Within RPBE//r²SCAN+rVV10, the reaction HfH3* + F* → Hf vacancy + HfH3F(g) at a top Hf atom (originally bonded to 6 F) on HfF₄(1̄11) (surface area of 1.78 nm² per cell) (remark: not checked against measurements) is found to have an energy change on desorption of the etch product of 2.26 eV.

The reaction Sn(OiPr)4* + 4 H* (on O) → Sn vacancy holding 4 H + Sn(OiPr)4(g) at a top Sn atom (originally bonded to 5 O) on bare (110) surface of rutile SnO₂ (surface area of 1.29 nm² per cell) was studied in RPBE//r²SCAN+rVV10 (remark: not checked against measurements; a state may be metastable; sensitive to the slab's thickness), where its energy change on desorption of the etch product equals -0.32 eV.

Within HSE06-D3(BJ)//r²SCAN+rVV10, the reaction Ga(Me2amd)2* + F* → Ga vacancy + GaF(Me2amd)2(g) (Me2amd = N,N'-dimethylacetamidinate) at a top Ga atom (originally bonded to 6 F) on sixfold-coordinated site on GaF₃(011̄2) (surface area of 2.01 nm² per cell) (remark: not checked against measurements; a state may be metastable) is found to have an energy change on desorption of the etch product of 4.54 eV.

Within rev-vdW-DF2//r²SCAN+rVV10, the reaction Al(tfac)* + 2 F* → Al vacancy + AlF2(tfac)(g) (tfac = trifluoroacetylacetonate) at a top Al atom (originally bonded to 6 F) on 6-fold site of α-AlF₃(011̄2) (surface area of 1.92 nm² per cell) (remark: not checked against measurements) is found to have an energy change on desorption of the etch product of 5.04 eV.

The reaction Sc(SCH3)* + 2 F* → Sc vacancy + ScF2(SCH3)(g) at a top Sc atom (originally bonded to 5 F) on ScF₃(100) at its fivefold site (surface area of 1.62 nm² per cell) was studied in HSE06-D3(BJ)//r²SCAN+rVV10 (remark: not checked against measurements; includes a rearrangement of the surface; the vacancy's form may be peculiar to r2SCAN+rVV10), where its energy change on desorption of the etch product equals 6.19 eV.

Within r²SCAN+rVV10, the reaction AlCl3(N2H4)* + 3 H* (on O) → Al vacancy holding 3 H + AlCl3(N2H4)(g) at a top Al atom (originally bonded to 3 O) on clean (0001)-oriented α-Al₂O₃ slab (surface area of 1.37 nm² per cell) (remark: not checked against measurements; a state may be metastable) is found to have an energy change on desorption of the etch product of 2.87 eV.

Within rev-vdW-DF2//r²SCAN+rVV10, the reaction Sn(THF)2* + 4 F* → Sn vacancy + SnF4(THF)2(g) at a top Sn atom (originally bonded to 6 F) on SnF₄(001) (surface area of 1.65 nm² per cell) (remark: not checked against measurements; a state may be metastable) is found to have an energy change on desorption of the etch product of 3.15 eV.